First-principles data

formula	system	functional	remark	binding energy (positive if bound) relative to interstitial H 5.1 Å into the GaN (Fermi level at the CBM of GaN) [eV]
S on N's site with added H near the interface of Al2O3 on GaN(0001)	4.1 Å into the GaN from interface 1, the Ga face, (0001), of GaN against Al2O3	HSE06 hybrid DFT	one site in one model; not checked against measurements	0.61